DFT-r2SCAN predicts that a (01-15) slab of Os2MgO6 (space group R3) has an E_surf of 1.29 J m-2. DFT-r2SCAN gives a (010) slab of orthorhombic CoSe2 (space group Pnnm) an E_surf of 0.55 J m-2. DFT-r2SCAN predicts that a (101) slab of Fe6Ta2C (space group I4/mmm) has an E_surf of 2.73 J m-2. DFT-r2SCAN gives a (331) slab of RhCo7 (space group Fm-3m) an E_surf of 2.52 J m-2. r2SCAN+rVV10 predicts that the (100) surface of Bi2Tc2O7 (space group Fd-3m) has an E_surf of 1.41 J m-2. DFT-r2SCAN predicts that a (101) slab of Be3RuCo2 (space group C2/m) has an E_surf of 2.49 J m-2. DFT-PBEsol gives a (113) slab of NbRhSrKO6 (space group Fddd) an E_surf of 1.11 J m-2. r2SCAN+rVV10 gives a (110) slab of GaSe (space group P42/ncm) an E_surf of 0.47 J m-2. DFT-r2SCAN predicts that a (100) slab of AlFe7 (space group C2/m) has an E_surf of 2.62 J m-2. r2SCAN+U predicts that a (101) slab of Cu3Lu5O12 (space group Pc) has an E_surf of 0.99 J m-2. DFT-r2SCAN gives a (20-25) slab of Pd3NiSr2 (space group R-3m) (no spin) an E_surf of 0.99 J m-2. DFT-r2SCAN predicts that a (0001) slab of B5C2N5 (space group P3m1) (remark: may be polar) has an E_surf of 3.54 J m-2.